At the r2SCAN level, cubic Ti2ReCo (Fm-3m) shows a largest local moment of 1.10 μ_B, a saturation magnetisation μ_0M_s of 0.00 T, an absolute value of the spin polarization at E_F of 0.00 % and an energy gain of the FM state over the most stable alternative spin configuration of -26 meV per magnetic atom. At the r2SCAN level, trigonal HfTi2Ta3 (P3m1) shows a largest local moment of 1.09 μ_B, a saturation magnetisation μ_0M_s of 0.00 T, an absolute value of the spin polarization at E_F of 0.00 % and an energy gain of the FM state over the most stable alternative spin configuration of -22 meV per magnetic atom.